DFT results

compound	space group	system	theory	remark	result
Cu(100) with its terrace covered by 1.0 I per nm²	-	etch step *CuI + *I → CuI2(g) (the Cu is an adatom, and takes I from the terrace), 1.01 nm² supercell	r2SCAN+rVV10	not checked against measurements	energy change of the surface reaction up to the adsorbed products, without desorption 0.07 eV
amorphous In-Ga-Zn oxide (In:Ga:Zn = 2:2:1)	-	H atom (neighbours In at 1.84 Å (which has 5 O), In at 1.90 Å (5 O); nearest O at 2.52 and 2.56 Å) at interstitial H (charge -1; as H on metal; nearest metals In at 1.8 Å, In at 1.9 Å, Ga at 2.7 Å, Ga at 3.2 Å and In at 3.4 Å)	r²SCAN	such values missed their lab check, which had only other elements; a learned potential made the glass; usually not the lowest form at this charge	C_Q (e²qQ/h) of ²H 0.063 MHz; EFG asymmetry parameter η 0.32
rock-salt TiN	Fm-3m	r2SCAN structure	PBEsol	-	Fermi velocity averaged over the Fermi surface 7.45 ×10⁵ m/s
α-quartz SiO2	P3221	As on Si's site next to interstitial F, charge 0, atom: F with 1 As at 1.77 Å, part of the defect	PBEsol ΔSCF on r2SCAN geometries	such values missed their lab check, which had only other elements	F 1s XPS chemical shift vs. F on the O site (q = +1) -5.21 eV